Calculated properties

Calculations on Zn3Te2Se [Cc] with an optimally tuned hybrid with spin-orbit coupling yield a calculated band gap of 2.48 eV.
Calculations on Cs₄IrO₄ [C2/m] with r2SCAN+rVV10 yield a calculated band gap of 1.02 eV.
With G0W0 with spin-orbit coupling, we obtain for Ca₂GaPN₄ [I-4] a calculated band gap of 5.41 eV.
Calculations on MgHgSi₂P₄ [I-4] with evGW0 yield a calculated band gap of 2.37 eV.